{"compound": "nickel monoaluminide", "space_group": "#221", "system": "germanium diffusion by exchange with a vacancy, replacing nickel, with a nickel-site vacancy as its partner", "method": "r2SCAN", "remark": "not checked against measurements", "solute–vacancy binding energy (positive = attractive) [eV]": 0.12}
{"compound": "titanium disilicide", "space_group": "#70", "system": "lithium diffusion by exchange with a vacancy, Si-site substitutional–vacancy pair, vacancy also on the Si site, a shortest and c longest axis", "method": "RPBE on r2SCAN geometries", "remark": "not checked against measurements", "solute–vacancy binding energy (positive = attractive) [eV]": 0.43}
{"compound": "molybdenum mononitride", "space_group": "#62", "system": "cobalt diffusion by exchange with a vacancy, Mo-site substitution plus Mo vacancy, b < c < a cell convention", "method": "RPBE on r2SCAN geometries", "remark": "not checked against measurements; the perfect host can distort, which makes this less sure", "solute–vacancy binding energy (positive = attractive) [eV]": 0.03}
{"compound": "niobium nitride", "space_group": "#187", "system": "molybdenum diffusion by exchange with a vacancy, replacing niobium, with a niobium-site vacancy as its partner", "method": "PBEsol on r2SCAN geometries", "remark": "not checked against measurements", "solute–vacancy binding energy (positive = attractive) [eV]": 0.10}